Simulation summary

monoclinic HfO$_{2}$ (P2$_{1}$/c, #14), La$_{\mathrm{Hf}}$–V$_{\mathrm{O}}$ pair, charge +2, spin 1/2, on the O site with 3 Hf at a mean 2.08 Å, about C1 symmetry, nucleus: Hf with 6 O at 1.98 to 2.13 Å, 2.13 Å from the atom with the most spin / HSE06 (remark: the isotropic part lacks core polarization) / isotropic ¹⁷⁷Hf hyperfine coupling a -23.8 MHz / axial ¹⁷⁷Hf hyperfine coupling b (A∥ = a + 2b) -0.41 MHz
HfSiO$_{4}$ (I4$_{1}$/amd, #141), V$_{\mathrm{O}}$ defect, charge +1, spin 1/2, about Cs symmetry, nucleus: Hf with 8 O at 2.09 to 2.27 Å, 3.65 Å from the atom with the most spin / HSE06 (remark: this charge is never the stable one; the isotropic part lacks core polarization) / isotropic ¹⁷⁷Hf hyperfine coupling a 23.4 MHz / axial ¹⁷⁷Hf hyperfine coupling b (A∥ = a + 2b) 1.95 MHz